DFT results

Compound	Space group	System	Method	Remark	Enthalpy of formation [eV per atom]
PtCoSi2	Pmn21	-	PBEsol	-	-0.69
TiMoCo4	F-43m	-	LDA	doubtful: it includes the strain energy of another functional's geometry	-0.11
GaAlAsBi	I212121	-	MS2	-	-0.17
Ni4GeSi3	Pm	-	SevenNet-l3i5 (machine-learned potential)	-	-0.46
Bi3SbS6	-	sheet	PBEsol	-	-0.33
InSbTe3	R3m	-	r2SCAN+rVV10	doubtful: it includes the strain energy of another functional's geometry	-0.25
PtPdSi	F-43m	-	PBE	-	-0.68
MgAu6Zn	P4/mmm	-	r2SCAN	-	-0.26
CdHgBr4	P-4m2	-	PBEsol+D3(BJ)	-	-0.86
In4B2As3Sb3	C2	-	PBEsol	-	0.09
TiNb2N3	P-3m1	-	PBEsol	-	-1.44
Cs6OCl4	R-3c	-	SevenNet-0 (machine-learned potential)	-	-1.76
ScB3N4	Pmm2	-	LDA	-	-0.92
CsGaRe2O6	P4/mmm	-	PBE	doubtful: it includes the strain energy of another functional's geometry	-1.24
Lu3GaO6	R3	-	MACE-MPA-0+D3(BJ) (machine-learned potential)	-	-3.41
Pb2Ge5Si5	P3m1	-	LDA	doubtful: it includes the strain energy of another functional's geometry	0.19